Simulation summary

α-Ge, S on a lattice site adjacent to S on a lattice site, at the measured lattice, charge +2, D3d symmetry by DFT (PBEsol) => average distance between the other of the two defect S atoms and its 3 neighbouring Ge atoms in a supercell of 64 lattice sites sampled at a single k-point 2.387 Å, average distance between one of the two defect S atoms and 3 neighboring Ge atoms (64-site supercell, single k-point) 2.387 Å